Calculated properties

With DFT (r2SCAN), we obtain for Ge2MoN4 (No. 194) a calculated E_gap of 1.2 eV.
Calculations on the iron niobium oxide FeNb5O14 (No. 12) with DFT (r2SCAN) yield a maximum atomic magnetic moment μ_max of 3.41 Bohr magnetons, a magnetization of 0.00 T and an energy of the lowest non-ferromagnetic order relative to the ferromagnetic state of -458 meV per magnetic atom.
Measurements on Dy2MgS4 (monoclinic) find a band gap of 2.38 eV (single crystal). With hybrid DFT (HSE06), we obtain for the dysprosium magnesium sulfide Dy2MgS4 (No. 55) (remark: 4f levels left out) a calculated E_gap of 1.9 eV.
With r2SCAN+U, we obtain for Cu8Al4CrGeO14 (No. 8) a rigidity modulus of 62 GPa and a Young's modulus E of 166 GPa.